Computed values

With detailed balance with unit sticking on rev-vdW-DF2, we obtain for Al(Me-amd)(C₂H₅)₂/Ni₂Al₃(101̄1) (Al-terminated) (Me-amd: N,N'-dimethylacetamidinate) (remark: this method missed its lab check on binding energies) a log10 of the thermal desorption rate constant k_des in s⁻¹ at 200 °C of -1.7, a log10 of the thermal desorption rate constant k_des in s⁻¹ at 300 °C of 2.4 and a log10 of the thermal desorption rate constant k_des in s⁻¹ at 400 °C of 5.4.